First-principles data

Hf24InSi15 (Imm2) was studied in DFT (r2SCAN), where its elastic shear modulus equals 100 GPa and its Young modulus equals 245 GPa.
Within r²SCAN+rVV10, Sc4InTe6 (Cmcm) is found to have an elastic shear modulus of 25 GPa and a Young modulus of 63 GPa.
alpha-ZrSi (Pnma) was studied in DFT (r2SCAN), where its elastic shear modulus equals 99 GPa and its Young modulus equals 243 GPa.
HfTiRh2 (#123) was studied in DFT (r2SCAN), where its elastic shear modulus equals 53 GPa and its Young modulus equals 146 GPa.
CaBiCrO5 (#61) was studied in DFT (r2SCAN), where its elastic shear modulus equals 37 GPa and its Young modulus equals 94 GPa.
Within r²SCAN+rVV10, La2Te2S (#36) is found to have an elastic shear modulus of 21 GPa and a Young modulus of 56 GPa.
Within DFT (r2SCAN), Zr4TlC3 (#194) is found to have an elastic shear modulus of 110 GPa and a Young modulus of 267 GPa.
Within DFT (r2SCAN), AgTa3O8 (#72) is found to have an elastic shear modulus of 88 GPa and a Young modulus of 233 GPa.
Ge2Se3 (#166) was studied in r²SCAN+rVV10, where its elastic shear modulus equals 13 GPa and its Young modulus equals 35 GPa. Measurements on Ge2Se3 (amorphous) find a shear modulus of 8.86 GPa (glass, listed for glass transition range).
La3Pt2Cu (Cmcm) was studied in r²SCAN+rVV10, where its elastic shear modulus equals 18 GPa and its Young modulus equals 51 GPa.
Within r²SCAN+rVV10, arsenopyrite-type FeAsSe is found to have an elastic shear modulus of 115 GPa and a Young modulus of 271 GPa.
Hf3C2N (#164) was studied in DFT-PBEsol, where its elastic shear modulus equals 200 GPa and its Young modulus equals 478 GPa.
Within r²SCAN+rVV10, SrErF5 (#15) is found to have an elastic shear modulus of 40 GPa and a Young modulus of 105 GPa.
Ba3ScN3 (#176) was studied in DFT (r2SCAN), where its elastic shear modulus equals 14 GPa and its Young modulus equals 38 GPa.
Within DFT (r2SCAN), HfTa2GeC2 (#194) is found to have an elastic shear modulus of 97 GPa and a Young modulus of 256 GPa.
La2SnTe (Cmcm) was studied in DFT (r2SCAN), where its elastic shear modulus equals 28 GPa and its Young modulus equals 73 GPa.